Computed values

r2SCAN run on orthorhombic Ca6HfSe5S3 (No. 42) finished: avg. distance from Se to its 5 NNs = 2.891 angstrom
HSE06 run on Ca2SnSe2S2 (Pbam) finished: avg. distance from Se to its 5 NNs = 2.975 angstrom
PBEsol run on orthorhombic In2Ge2Ga2TeSe5 (No. 38) finished: avg. distance from Se to its 5 NNs = 2.798 angstrom
HSE06 run on BaAgBiSeS2 (Pm) finished: avg. distance from Se to its 5 NNs = 3.054 angstrom, avg. distance from S to its 5 NNs = 2.918 angstrom